Computed values

## α-cristobalite SiO2(101) with 4.9 single silanols per nm², C atom (in a molecule with no bond to the surface; bonded to 3 H and N; one of 6 alike) of intact adsorbed SiH(NMe2)3, coverage 0.61 per nm²
HSE06 ΔSCF on r2SCAN+rVV10 geometries results
remark: not checked against measurements
C 1s core-level shift (CLS) referenced to C with 3 H and one N as bonded neighbors in the free tris(dimethylamino)silane (3DMAS) molecule: -0.26 eV